First-principles data

Calculations on the reaction O-H* + Ti(NMe2)4 → O-Ti(NMe2)3* + HNMe2 (first ligand exchange) on AlN(10-10), with one OH on each top Al and one H on each top N (0.93 nm² cell) with ωB97M-V//r2SCAN+rVV10 (remark: r2SCAN+rVV10 missed its lab check on barriers; a lower path may exist) yield an activation barrier from the adsorbed state of 0.28 eV, a saddle-point energy relative to the separated reactants of -0.77 eV and an overall reaction barrier, maximum energy rise from any state to a subsequent state, including product desorption of 0.28 eV.